Formula	Space group	Functional	Energy of formation [eV per atom]
Cu₂Cs₃I₅	Pnma, no. 62	HSE06, corrected for spin-orbit coupling	-1.18